gaseous RhMe(CO)2, name: dicarbonyl(methyl)rhodium by ωB97M-V//ωB97X-D3(BJ) (remark: not checked against measurements) → vertical ionization energy 8.35 eV, adiabatic ionization energy 7.69 eV, vertical electron affinity 0.83 eV, adiabatic electron affinity 1.22 eV, anion vertical detachment energy 1.68 eV
CoSi [P213], (201) surface, outer planes as cut: Si/Si/Si/Co at depths of 0.0/0.4/0.6/0.8 Å by RPBE//rev-vdW-DF2 (remark: not checked against measurements) → work function 4.62 eV; vs observed: CoSi (P213): work function 4.87 eV (polycrystal)
gaseous Zr(NMe2)4, name: tetrakis(dimethylamido)zirconium (TDMAZ) by ωB97M-V//ωB97X-D3(BJ) → N 2p share of the orbital emptied by vertical ionization 75 %, H 1s share of the orbital emptied by vertical ionization 18 %, root-mean-square radius of the orbital emptied by vertical ionization 2.3 Å
the gas-phase dissociation ZnMe(OPh)⁻ → Zn(OPh) + CH3⁻ by ωB97M-V//ωB97X-D3(BJ) (remark: not checked against measurements) → dissociation energy at 0 K 3.47 eV